Computed values

1. Sr2Hf3O8 in C2/m, interstitial O: r2SCAN with HSE06 band edges zero-phonon line (ZPL) for electron capture at q = 0 3.32 eV, lattice relaxation energy for electron capture by the 0 charge state 3.30 eV, mean phonon energy Eph for capture of an electron by the 0 charge state 66 meV, lower bound to the Huang-Rhys S factor for electron capture at a centre in charge state 0 50.3, classical ΔEb for nonradiative electron capture at charge 0 0.00 eV